crystal  case  functional  remark  ²⁵Mg isotropic hyperfine coupling constant [MHz]  axial component b of the ²⁵Mg hyperfine tensor (A∥ = A_iso + 2b) [MHz]
periclase (MgO)  vacancy-N pair (V_Mg–N_O), charge 0, spin 1/2, about Cs symmetry, nucleus: Mg with 5 O at 2.03 to 2.16 Å and 1 N at 2.21 Å, 2.21 Å from the atom with the most spin, mean of 2 alike  HSE06  this charge is never the stable one; the isotropic part lacks core polarization  2.77  -0.15